Within hybrid DFT (HSE06), Dy3Sc2Ga3O12 [P1] (remark: 4f levels left out) is found to have a calculated energy gap of 6.18 eV.